crystal & symmetry & functional & lowest direct band-to-band transition energy minus band gap in DD-r2SCANH [eV] \\
\hline
GaO & Pbca & DD-r²SCANH with spin-orbit coupling & 0.00 \\